Calculated properties

PBEsol gives TlBiSe2 (R-3m, No. 166) (-1.2% biaxial strain in the (0001) plane) a volume of 28.5 A^3/atom.